Computed values

Within PET-OMat-S (machine-learned potential), orthorhombic Bi3Nb4Zr4Sb (space group Amm2) (remark: doubtful: the cell and its end members may not have kept one structure) is found to have an energy of mixing from ZrNbSb and ZrNbBi in the I4/mmm structure of 8.88 meV/atom.